| formula | system | functional | remark | ⁷¹Ga QCC (C_Q) [MHz] | asymmetry η$_Q$ of the quadrupole coupling tensor |
|---|---|---|---|---|---|
| amorphous InGaZnO$_4$ quenched at 270 K/ps | Ga atom (neighbours O at 1.78, 1.80 and 1.80 Å; nearest metal Ga at 3.17 Å; 2.43 Å from the defect) at an O vacancy (charge +2; the missing O was bonded to 1 In, 1 Ga and 2 Zn; nearest metals In at 2.2 Å, Ga at 2.4 Å, Zn at 2.4 Å, Zn at 2.5 Å and In at 3.6 Å) | r²SCAN | such values missed their lab check; a learned potential made the glass | 60.3 | 0.20 |